Simulation summary

A Ga atom (neighbours O at 1.82, 1.83 and 1.86 Å; H at 1.60 Å; nearest metal Ga at 2.95 Å; 1.6 Å from the defect) at an O vacancy holding two H (charge 0; as two H on metals; the missing O was bonded to 2 Ga and 1 Zn; nearest metals Ga at 1.7 Å, Ga at 1.9 Å, Zn at 2.0 Å, Zn at 3.0 Å and Ga at 3.1 Å) in a-GaZnO (Ga:Zn = 2:1) was studied in LAK on r2SCAN geometries (remark: such values missed their lab check; a learned potential made the glass), where its ⁷¹Ga NMR quadrupolar coupling parameter C_Q equals 10.4 MHz and its electric-field-gradient (EFG) asymmetry η equals 0.80. Within LAK on r2SCAN geometries, a Ga atom (bonded to 4 O; 2.84 Å from the defect) at an O vacancy with one H 2.5 Å away (charge -1; as H on metal; the missing O was bonded to 3 Ga; the metals nearest to the vacant site are Ga at 1.1 Å, Ga at 1.6 Å, Ga at 2.5 Å, Ga at 3.1 Å and Ga at 3.4 Å) in amorphous Ga2O3 (a-Ga2O3) (remark: such values missed their lab check; a learned potential made the glass; metals trap two of the electrons) is found to have a ⁷¹Ga NMR quadrupolar coupling parameter C_Q of -19.7 MHz.